A C atom (in C6H5S; bonded to H and 2 C) of reacted PhSH (split into C6H5S (on Ru) and H (on Ru)) on clean (0001) surface of ruthenium (adsorption density 0.99 nm⁻²) was studied in RPBE ΔSCF on r²SCAN+rVV10 geometries (remark: not checked against measurements; other products may be lower), where its core-level C 1s binding-energy shift (relative to C bonded to H and 2 C in gaseous PhSH, 1.39 and 1.40 Å from its heavy neighbours, after adding the adsorbate-free surface's work function) equals -0.83 eV. Within RPBE ΔSCF on r²SCAN+rVV10 geometries, a C atom (bonded to 2 H, C and S) of intact adsorbed EtSH on clean (111) surface of copper (adsorption density 1.14 nm⁻²) (remark: not checked against measurements) is found to have a core-level C 1s binding-energy shift (relative to C bonded to 2 H, C and S in gaseous EtSH, after adding the adsorbate-free surface's work function) of -1.45 eV. A C atom (in C3H7Cl2Si; bonded to 2 H and 2 C) of reacted Si(nPr)Cl3 (split into C3H7Cl2Si (on O) and Cl (on Si)) on dehydrated a-SiO2 surface carrying free OH groups (1.4 per nm²) alongside strained, exposed Si atoms (adsorption density 0.69 nm⁻²) was studied in r²SCAN ΔSCF on r²SCAN+rVV10 geometries (remark: not checked against measurements; one small patch, and a learned potential made the glass; the surface is metastable, as it has a lower form; other products may be lower), where its core-level C 1s binding-energy shift (relative to C bonded to 2 H and 2 C in gaseous Si(nPr)Cl3) equals -0.38 eV, its initial-state part of the C 1s shift (relative to C bonded to 2 H and 2 C in gaseous Si(nPr)Cl3) equals 0.15 eV and its final-state (screening) part of the C 1s shift (relative to C bonded to 2 H and 2 C in gaseous Si(nPr)Cl3) equals -0.53 eV. A C atom (bonded to 3 H and Al; C-Al 1.95 Å) of intact adsorbed AlMe2Cl on amorphous InGaZnO4 with 6.9 OH per nm² (coverage 0.86 per nm²) was studied in HSE06 ΔSCF on r²SCAN+rVV10 geometries (remark: not checked against measurements; one small patch, and a learned potential made the glass; the surface is metastable, as it has a lower form; a bond of the surface opens), where its C 1s core-electron binding energy shift (ΔCEBE) relative to C attached to 3 H and Al in an isolated (CH3)2AlCl molecule equals -1.70 eV. A C atom (in C6H6N; bonded to N and 2 C) of the adsorbed product of the step OH* + aniline → NHPh* + H2O on OH-terminated m-HfO2(-111) (terminal OH: 2.3 nm⁻², bridging OH: 2.3 nm⁻²) (adsorption density 0.76 nm⁻²) was studied in r²SCAN ΔSCF on r²SCAN+rVV10 geometries (remark: not checked against measurements; the product may have lower forms), where its C 1s XPS chemical shift with respect to aniline in the gas phase (C bonded to N and 2 C) equals -0.90 eV, its initial-state part of the C 1s shift (relative to C bonded to N and 2 C in gaseous aniline) equals 0.47 eV and its final-state (screening) part of the C 1s shift (relative to C bonded to N and 2 C in gaseous aniline) equals -1.37 eV. Within PBEsol ΔSCF on r²SCAN+rVV10 geometries, a C atom (bonded to 3 H and O) of intact adsorbed SiMe3(OMe) on a-Al2O3 (7.2 OH/nm²) (adsorption density 0.90 nm⁻²) (remark: not checked against measurements; one small patch, and a learned potential made the glass; the surface is metastable, as it has a lower form) is found to have a core-level C 1s binding-energy shift (relative to C bonded to 3 H and O in gaseous SiMe3(OMe)) of -0.06 eV. Within HSE06 ΔSCF on r²SCAN+rVV10 geometries, a C atom (in C5MoO5; bonded to O and Mo; C-O 1.15 Å, C-Mo 1.97 Å) of the adsorbed product of the step Mo(CO)6 → Mo(CO)5* + CO on β-Si3N4(0001) surface with 6.0 NH2 and 6.0 NH groups per nm² (adsorption density 0.67 nm⁻²) (remark: not checked against measurements; the product may have lower forms) is found to have a core-level C 1s binding-energy shift (relative to C bonded to O and Mo in gaseous hexacarbonylmolybdenum) of -3.04 eV. A C atom (bonded to H and 2 C, and to 2 W of the surface; one of 2 alike) of intact adsorbed aniline on clean (110) surface of tungsten (adsorption density 0.88 nm⁻²) was studied in RPBE ΔSCF on r²SCAN+rVV10 geometries (remark: not checked against measurements), where its work-function-corrected C 1s binding-energy shift (φ of the adsorbate-free surface added) relative to C bonded to H and 2 C in the free aniline molecule, with bonds of 1.39 and 1.39 Å to heavy atoms equals -0.69 eV.